Simulation summary

When PdHgPb (space group F-43m) (compare: mixture) is calculated with LDA against the same mixture, the E(compound) − E(competing-phase mixture) in DFT-LDA is 20 meV/atom. When YCu2In (space group P63/mmc) (compare: mixture) is calculated with LDA against the same mixture, the E(compound) − E(competing-phase mixture) in DFT-LDA is 40 meV/atom. We ran LDA against the same mixture on CuZr3Te6 (space group P31m) (compare: mixture) and found that its E(compound) − E(competing-phase mixture) in DFT-LDA is 23 meV/atom. We ran LDA against the same mixture on Rb5Na7Lu4F24 (space group P2) (compare: mixture) and found that its E(compound) − E(competing-phase mixture) in DFT-LDA is 39 meV/atom. When Nd3ZrSb5 (space group P63/mcm) (compare: mixture) is calculated with LDA against the same mixture, the E(compound) − E(competing-phase mixture) in DFT-LDA is -5 meV/atom. We ran LDA against the same mixture on NbNi5Ga4 (space group P63/mmc) (compare: mixture) and found that its E(compound) − E(competing-phase mixture) in DFT-LDA is 19 meV/atom. We ran LDA against the same mixture on Li2AuSb (space group F-43m) (compare: mixture) and found that its E(compound) − E(competing-phase mixture) in DFT-LDA is -18 meV/atom. We ran LDA against the same mixture on RbKSn4 (space group F-43m) (compare: mixture) and found that its E(compound) − E(competing-phase mixture) in DFT-LDA is 7 meV/atom.